compound; space group; case; method; remark; result; measured
scandium zirconium carbide (ScZr3C4); Pm-3m; -; r²SCAN; -; bulk modulus K 214 GPa; -
Ni2SiP; P21/m; -; r²SCAN; -; mean atomic volume 12.2 Å^3/atom; -
uranium zirconium carbide (U4Zr5C9); I4/mmm; -; r²SCAN; -; bulk modulus K 210 GPa; -
zirconium vanadium oxide (Zr11VO24); P1; -; r2SCAN+U; -; E_form -3.71 eV/atom; -
Ga2Ti3O8; R-3m; -; r²SCAN; -; "ρ_calc 4.23 g/cc; ΔE vs. competing phases 99 meV atom⁻¹; cohesive energy Ec 6.01 eV/atom; electronic density of states at the Fermi level N(EF) 0.29 per eV per atom"; -
GaAl4Cr2V5O18; P-1; -; r2SCANh; -; E_form -2.87 eV/atom; -
intermetallic WMn2Be; Fm-3m; -; GGA-PBEsol; -; "shear modulus 107 GPa; tensile modulus 282 GPa"; -
NaIr5Zn2Al2As; P4/nmm; -; r²SCAN; -; "mean surface energy of the equilibrium morphology 0.62 J/m2; relative area of the most exposed facet family in the Wulff construction 76 %; flatness of the Wulff construction 6.3; elongation of the equilibrium crystal habit 1; particle sphericity from the Wulff construction 0.55; formation energy ΔEf for a 5 nm crystallite -0.463 eV/atom"; -
BaAlAsO; Cmcm; -; r²SCAN; -; magnetization M 0.00 μ_B/atom; -
Ta7Sn2H; I4/mmm; -; r²SCAN; -; E_form 0.05 eV/atom; -
Sr23CdSi8O40; P4; -; HSE06; -; calculated energy gap 4.99 eV; -
barium antimonate; P-31m; H at an interstitial site (H(i)); r2SCAN, against HSE06's band edges; -; "depth of the donor charge transition level from the CBM 0.95 eV; deepest defect transition level, from the nearer of the VBM and CBM 0.95 eV; H⁺ interstitial formation energy at the top of the valence band (chemical potential from H2 gas) -2.36 eV"; -
thallium hafnium zirconium nitride (Tl3Hf4Zr2N4); P63/mmc; -; r²SCAN; -; magnetization M 0.00 μ_B/atom; -
manganese palladium iodide (Mn2Pd7I); I4/mmm; -; r²SCAN; -; bulk modulus K 49 GPa; -
LaAgPoO; P4/nmm; -; r²SCAN; -; E_form -1.98 eV/atom; -
NaBa2Sm3Ag2O10; Amm2; -; the study of doping limits (r2SCAN, against HSE06's band edges); -; p-type Fermi level limit above Ev 0.95 eV; -
(N2O)(SO2F2)2; P1; -; r2SCAN+rVV10; -; "stabilisation energy of the self-trapped hole relative to the delocalised hole 0.09 eV; depth of the hole polaron level 0.31 eV"; -
intermetallic Mg2Ta2Ru3; I4/mmm; -; r²SCAN; -; calculated energy gap 0.00 eV; -
intermetallic CoGa2Al; Cmcm; -; r²SCAN; -; "current spin polarization P (majority minus minority) 0.00 %; smallest principal plasma frequency 3.49 eV; free-carrier plasma frequency along the direction where it is highest 3.70 eV; ρλ product 21.1 10⁻¹⁶ Ω m²; product of bulk resistivity and mean free path along the most favourable axis 20.5 10⁻¹⁶ Ω m²; ρ × λ (worst-case axis) 21.9 10⁻¹⁶ Ω m²"; -
Ba2Ge; Pnma; -; HSE06; -; calculated energy gap 0.31 eV; -
Cd2PI; I-42d; -; r²SCAN; -; "ρ_calc 4.93 g/cc; ΔE vs. competing phases -14 meV atom⁻¹; cohesive energy Ec 2.09 eV/atom"; -
silicon dioxide; C2/m; -; r²SCAN; -; calculated energy gap 5.99 eV; SiO2 (quartz, P3121): band gap = 9.0 eV (approximate)
Nb3SeS4; P-6m2; -; RPBE; on (0001); "RPBE potential of zero charge U_PZC 1.09 V; Cdl (RPBE) 10.8 μF/cm²"; -
sodium gadolinium chloride (NaGdCl4); P-1; -; HSE06; -; calculated minimum direct band gap 5.72 eV; -